Calculated properties

According to TASK, oxygen vacancy near the a-Al2O3/a-SiO2 interface (depth in a-Al2O3 = 0.6 Å, relative to interface 1) (remark: one site in one model; a lower structure may be missing; the same calculation in HSE06 missed its lab check) has a (+2/0) charge transition level above the a-Al2O3 VBM of 1.93 eV.